First-principles data

reaction Hf(N(CH3)2)3(NH)* → Hf(N(CH3)2)2(NH)* + N(CH3)2* on Hf/N-terminated HfN(100) by harmonic transition-state theory on optB88-vdW//rev-vdW-DF2 (remark: the same calculation in rev-vdW-DF2 missed its lab check on barriers) => lg(k_fwd/s⁻¹) at 200 °C 2.3, lg(k_fwd/s⁻¹) at 300 °C 4.2, lg(k_fwd/s⁻¹) at 400 °C 5.5, log10 of the site-normalized backward rate constant in s⁻¹ at unit coverages, 300 °C 7.4
a-InGaZnO (In:Ga:Zn = 4:1:1), O atom (bonded to 2 In and 1 Ga at 1.82 to 2.14 Å), quenched, defect-free, sample ID 7 by HSE06 on r2SCAN geometries (remark: such values missed their lab check; a learned potential made the glass) => C_Q(¹⁷O) 4.82 MHz